DFT results

Task: estimate the ωB97M-V//r2SCAN+rVV10 result for the reaction [C6H6N]* + Hf(OiPr)4 → OiPr* + [C6H6N]Hf(OiPr)3 (Hf(OiPr)4 = tetraisopropoxohafnium) at a full inhibitor layer of aniline (bound by aniline + OH* → C6H6N* + H2O; 4.2 per nm²), less one molecule per cell, on a-HfO2 with an OH site density of 6.7 sites/nm² (1.19 nm² periodic slab model) (remark: not checked against measurements; one patch of a glass that a learned potential made; the separated products may be too high).
Answer: reaction energy (from the separated reactants to the separated products) 0.21 eV

Q: What does optB88-vdW//r2SCAN+rVV10 give for the reaction Si-H* + Hf(NEtMe)4 → Si-NEtMe* + HfH(NEtMe)3 (Hf(NEtMe)4 = tetrakis(ethylmethylamido)hafnium) on SiO2(101) (α-cristobalite, 4.9 Si-H/nm²) (1.63 nm² periodic slab model) (remark: not checked against measurements)?
A: The reaction energy (from the separated reactants to the adsorbed products) is -0.32 eV, the reaction energy (from the separated reactants to the separated products) is 0.13 eV and the desorption energy of the gaseous product is 0.46 eV.